| Compound | Space group | Theory | Remark | Result |
|---|---|---|---|---|
| Pd13S2 | P-1 | DFT-r2SCAN | - | unscreened plasma frequency 2.56 eV; rms electron group velocity at E_F 2.59 ×10⁵ m/s; λ × ρ_0 20.6 ×10⁻¹⁶ Ω m²; lowest plasma frequency ω_p 2.42 eV; largest principal value of ω_p 2.77 eV; ρλ along the most favorable axis 17.9 ×10⁻¹⁶ Ω m² |
| Y6RuBi2 | P-62m | r2SCAN+rVV10 | - | magnitude of the Ru spin magnetic moment with spin-orbit coupling 0.17 μ_B; total m_s (with SOC) 2.73 μB per formula unit |
| YNiZn | Pmma | DFT-r2SCAN | - | DOS(E_F) 0.62 per eV per atom |
| La3CoGa3Sn2 | P-62m | DFT-r2SCAN | - | mean La Bader volume 23.7 Å^3; mean Co Bader volume 17.6 Å^3; mean Ga Bader volume 21.8 Å^3; mean Sn Bader volume 33.2 Å^3 |
| TbPd2Si | Pnma | DFT-r2SCAN | - | unscreened intraband plasma energy 2.42 eV; lowest bare plasma energy over all polarisations 1.87 eV; lowest volume plasmon energy E_p 15.06 eV; total solar absorptance of an opaque surface 46 %; fraction of daylight transmitted by a 10-nm-thick film 24 %; spectral width of the hyperbolic regime 0.00 eV |
| Yb2RhWO6 | C2/m | r2SCAN+U | - | 5d orbital population per W atom (occupied states) 3.0; occupied W 5d band centre relative to E_F -6.87 eV; 2p orbital population per O atom (occupied states) 4.9; occupied O 2p band centre relative to E_F -5.28 eV |
| Ti2MnCoRh2Ga2 | P-4m2 | DFT-r2SCAN | - | V/N 14 Å3/atom |
| CaMg2Au2Al2 | R-3m | DFT-r2SCAN | metallic, and in good metals electrons carry most of the heat | bulk/shear modulus ratio 1.72; P-wave velocity V_P 4.29 km/s; S-wave velocity V_S 2.45 km/s; v_m 2.73 km/s; Θ_D 296 K; minimum phonon thermal conductivity 0.68 W/(m K) |
| C6H15NO2 | P-1 | r2SCAN+rVV10 | - | E_f -0.4 eV/atom |
| Rb2KYbF6 | P2_1/c | DFT-r2SCAN | - | E_VBM − E_VBM(opposite spin) 0.98 eV; spin splitting between the conduction band edges 3.85 eV |
| Ca2ZnP | Amm2 | DFT-r2SCAN | - | DOS(E_F) 0.23 per eV per atom |
| Ga2S3 | P6_122 | DFT-r2SCAN | - | average net Bader charge per Ga atom 1.33 e; average net Bader charge per S atom -0.88 e |
| Li3PdF6 | R-3 | DFT-r2SCAN | - | electron mass m* in the basal (ab) plane 12 m₀; electron effective mass along the c axis 11 m₀ |
| AgMnTe3 | C2/c | r2SCAN+rVV10 | - | calculated band-gap energy (incl. SOC) 0.00 eV |
| Zr2Ta3Rh | P6_3/mmc | DFT-r2SCAN | - | spectral width of the hyperbolic regime 0.00 eV; average imaginary part of the interband relative permittivity (800–2500 nm) 45 |
| Ba3AgGa4 | Pmmn | DFT-r2SCAN | - | average net Bader charge per Ba atom 1.18 e; average net Bader charge per Ag atom -0.70 e; average net Bader charge per Ga atom -0.71 e |